First-principles data

Formula & Case & Functional & Remark & C_Q (e²qQ/h) of ⁶⁷Zn [MHz] \\
\hline
a-InGaZnO₄ (low density, 5.24 g/cc) & Zn atom (bonded to 4 O; 2.74 Å from the defect) at interstitial H (charge +1; as a hydroxyl; nearest metals In at 2.6 Å, Zn at 2.7 Å, Zn at 2.7 Å, Zn at 2.7 Å and Ga at 3.3 Å) & LAK on r²SCAN geometries & such values missed their lab check; a learned potential made the glass & 30.5 \\